Q: What does r2SCAN+D4 give for Pt1 Sb1 Te3 [R-3m]?
A: The calculated band gap is 0.0 eV.